NiSnSb in R-3m, In substituting for Sn, 25% In; HSE06; density of states within about 0.4 eV of the Fermi level 0.368 states/eV per atom
Ti2NbSi6 in C222; rMS-RPBEl; density of states within about 0.4 eV of the Fermi level 0.317 states/eV per atom
TiCoAl in I4mm, neutral Al vacancy, 27-atom supercell; r²SCAN; density of states within about 0.4 eV of the Fermi level 0.878 states/eV per atom
Sc2Mn2CoAl in C2/m; PBEsol; density of states within about 0.4 eV of the Fermi level 0.981 states/eV per atom; spin polarisation near the Fermi level -0.86 %; largest spin moment on one atom 0.892 μB; energy of mixing from Sc2Mn3Al and Sc2Co3Al in the R-3m structure 13.67 meV/atom